monoclinic ZrO2, substitutional Mn impurity at the Zr site, charge -2, spin 5/2, about C1 symmetry, nucleus: Mn with 7 O at 2.09 to 2.45 Å, part of the defect and with the most spin by DD-PBE0 on HSE06 geometries (remark: transition-metal guests' couplings missed their lab check; the orbital term is left out, and may be large) → isotropic ⁵⁵Mn hyperfine coupling a -164 MHz, axial ⁵⁵Mn hyperfine coupling b (A∥ = a + 2b) -0.75 MHz